{"formula": "GaN", "case": "Ir_i, charge 0, spin 1/2, about Cs symmetry, nucleus: Ga with 4 N at 1.91 to 1.96 Å, 4.28 Å from the atom with the most spin", "xc": "r2SCAN on HSE06 geometries", "remark": "the isotropic part lacks core polarization; in a test radical the isotropic part was over 25% off the all-electron value", "⁶⁹Ga isotropic hyperfine coupling [MHz]": -8.44, "⁶⁹Ga anisotropic hyperfine parameter b (A∥ = a + 2b) [MHz]": -0.38}